Simulation summary

According to PET-OMat-S (machine-learned potential), Al$_{2}$CS in P3m1, trigonal has a formation enthalpy of -0.5 eV atom⁻¹.